DFT results

otherwise hydrogen-covered silicon (110) surface, reaction SiH2Cl2(g) → SiH2Cl* + Cl* (dissociative adsorption) at two top atoms that surface each other across a trough (bare Si and bare Si), 1.25 nm² cell | r2SCAN+rVV10 (remark: this method missed its lab check on barriers; a lower path may exist) | activation barrier (from the adsorbed state) 0.40 eV | transition-state energy (relative to the separated reactants) 0.10 eV | reverse barrier 2.42 eV | overall barrier (largest rise from any state to a later one) 0.40 eV
a-SiO<sub>2</sub> with 4.1 OH/nm², reaction O-H* + SiH3(NiPr2) → O-SiH3* + HNiPr2 (first ligand exchange), 1.45 nm² cell | rev-vdW-DF2//r2SCAN+rVV10 (remark: r2SCAN+rVV10 missed its lab check on barriers; one patch of a glass that a learned potential made; the reference surface relaxed to a lower form) | activation barrier (from the adsorbed state) 0.21 eV | transition-state energy (relative to the separated reactants) -0.85 eV | reverse barrier (from the adsorbed products) 0.24 eV | overall barrier (largest rise from any state to a later one, desorption included) 0.43 eV
Si<sub>0.5</sub>Ge<sub>0.5</sub>(100)(2×1) with one Cl per dimer atom, etch step (*Ge)(*Si)SiCl2 → the surface without it + SiCl2(g) (SiCl2 leaving; once the site has reacted with 1 Cl2), 1.22 nm² cell | RPBE//r2SCAN+rVV10 (remark: r2SCAN+rVV10 missed its lab check on barriers; a lower path may exist; includes the strain of a crowded layer; no saddle was found; one random arrangement of the alloy) | activation barrier 0.08 eV | overall barrier (largest rise from any state to a later one, desorption included) 0.29 eV